Simulation summary

cubic scandium trialuminide (Pm-3m), randomly placed Ir atoms on Al sites, c = 12.0/100 per lattice site, or 16% relative to Al sites only by GGA-PBEsol → shortest distance from Ir to the nearest Ir 2.83 Å, shortest distance from Ir to the nearest Sc 2.69 Å, shortest distance from Ir to the nearest Al 2.57 Å, shortest distance from Sc to the nearest Sc 3.75 Å, shortest distance from Sc to the nearest Al 2.73 Å, shortest distance from Al to the nearest Al 2.67 Å